Calculated properties

the Sr-Ir-In compound SrIrIn [Pnma] was studied in SevenNet-l3i5 (machine-learned potential), where its Voigt–Reuss–Hill shear modulus equals 21.18 GPa, its modulus of elasticity (Hill average) equals 57.61 GPa, its isotropic Poisson ratio (VRH) equals 0.360, its aggregate compressional wave velocity V_P equals 3.291 km/s, its transverse wave speed c_T in a polycrystalline solid equals 1.539 km/s and its θ_D from the mean sound velocity equals 177.8 K.

Bi₂Ni₂P₂Pd₂Zr₃ [Pm] was studied in PET-OMat-S (machine-learned potential), where its Voigt–Reuss–Hill shear modulus equals 41.69 GPa, its modulus of elasticity (Hill average) equals 110.8 GPa, its isotropic Poisson ratio (VRH) equals 0.328, its aggregate compressional wave velocity V_P equals 4.302 km/s, its transverse wave speed c_T in a polycrystalline solid equals 2.176 km/s and its θ_D from the mean sound velocity equals 274.2 K.